Task: estimate the GGA-PBEsol result for trigonal InAl₅As₃Sb₃ (P3m1) (remark: without LO-TO splitting).
Answer: highest Γ-point phonon frequency 365 cm-1